DFT results

| Formula | System | Theory | Separation of the boron and chlorine atoms between which the reaction forms a bond [Å] | Mayer bond order for the boron–chlorine bond established in the course of the reaction |
|---|---|---|---|---|
| intermediate complex in the ligand exchange ScCl3 + BBr3 → ScBrCl2 + BBr2Cl in the gas phase | singlet, with both the old and the new bonds, off the path | ωB97X-D3(BJ) | 1.84 | 1.06 |